DFT-PBE gives Au3 Na1 Zn2 (space group P6/mmm, hexagonal) a magnetic moment per atom of 0.00 μB/atom.